First-principles data

Task: estimate the DFT-r2SCAN result for zirconium tin oxide (ZrSnO₄) (P2/c).
Answer: electronic permittivity 4.38, lowest optical vibration at Γ 135 cm⁻¹ and highest vibration at Γ, with the longitudinal shift 753 cm⁻¹

Q: What does DFT-r2SCAN give for the (001) surface of AgIn₂AsTe₂ (I-4m2)?
A: The ionization potential is 5.0 eV.